Calculated properties

* Ba2TiOS3 in Immm, No. 71: SevenNet-0+D3(BJ) (machine-learned potential) volume 22.2 Å³ per atom
* Ge7Si4C3 in R3m, No. 160: PET-OMat-S (machine-learned potential) volume 17.5 Å³ per atom
* LaSc3Co4Ge2Si2 in I4mm, -1% biaxial strain in the (001) plane: DFT (r2SCAN) volume 16.9 Å³ per atom
* Rh3CuZn4 in Cmcm: PET-OMat-S (machine-learned potential) volume 13.6 Å³ per atom
* Li2CaPbCl6 in R3: hybrid DFT (HSE06) volume 24.6 Å³ per atom
* intermetallic ZrCrRh2 in Pmmm, No. 47: DFT (PBEsol) volume 15.2 Å³ per atom
* intermetallic Zr8Au2GaPd in P422, No. 89: DFT (r2SCAN) volume 20.8 Å³ per atom
* intermetallic W2Co3PtNi2 in Pmm2, No. 25, ε_[001] = -0.75%, uniaxial: DFT (r2SCAN) volume 12.1 Å³ per atom
* intermetallic NiAu2CuSn4 in C2/m, No. 12: DFT (PBEsol) volume 19.7 Å³ per atom
* intermetallic Nb3Mo13 in Amm2, No. 38, at 5 gigapascals: DFT (PBEsol) volume 15.4 Å³ per atom
* SnPtSe4 (tin platinum selenide) in C2/m, No. 12: rev-vdW-DF2 volume 23.8 Å³ per atom
* Pt5NiGe3 (platinum nickel germanide) in Amm2, No. 38, at 6 gigapascals: DFT (r2SCAN) volume 14.5 Å³ per atom